Formula & Case & Functional & Remark & (+2/0) charge transition level above the a-Al2O3 VBM [eV] \\
\hline
O vacancy in the vicinity of the a-SiO2/a-Al2O3 interface & 1.2 Å into the amorphous Al2O3 from interface 1, at a site bonded to 3 Al & TASK & one site in one model; a nearby site is lower; a lower state of another sort isn't counted; includes a wider rearrangement of the stack; a lower structure may be missing; the same calculation in HSE06 missed its lab check & 3.52 \\